Computed values

When a (11-20)-oriented film of InHf4C2Sb (about 8 Å thick (on the ordered crystal's own axes), with P for the outermost Sb) is calculated with HSE, the DOS near EF (about ±0.2 eV) is 0.376 states/eV per atom.
We ran HSE on substitutional Re on the Sn site in Cu2SnTe3 (copper tin telluride) (space group No. 8) (1 out of 5) and found that its DOS near EF (about ±0.4 eV) is 0.112 states/eV per atom.